DFT results

TaW3 in No. 166 was studied in LDA, where its density of states N(E) averaged over approximately E_F ± 0.4 eV equals 0.408 states/eV per atom.

Within GGA-PBEsol, PdPb4 in No. 68 is found to have a density of states N(E) averaged over approximately E_F ± 0.4 eV of 0.497 states/eV per atom.

YbRbSSe in No. 160 was studied in r²SCAN, where its density of states N(E) averaged over approximately E_F ± 0.4 eV equals 1.346 states/eV per atom.

Within GGA-PBEsol, Zr2PdPtSi4 in No. 6 (superlattice period 2 + 2) is found to have a density of states N(E) averaged over approximately E_F ± 0.4 eV of 0.327 states/eV per atom.

ZrTiN2 in P4/mmm (1 + 1 superlattice) was studied in vdW-DF-cx, where its density of states N(E) averaged over approximately E_F ± 0.4 eV equals 0.425 states/eV per atom.

HfTiZr2N4 in No. 187 (superlattice period 1 + 1) was studied in GGA-PBE, where its density of states N(E) averaged over approximately E_F ± 0.4 eV equals 0.305 states/eV per atom.

Co2Ni2SiGe3 in No. 6 (superlattice period 1 + 1) was studied in vdW-DF-cx, where its density of states N(E) averaged over approximately E_F ± 0.4 eV equals 0.421 states/eV per atom.

Within GGA-PBEsol, BaLaSi4 in P6/mmm is found to have a density of states N(E) averaged over approximately E_F ± 0.4 eV of 0.574 states/eV per atom.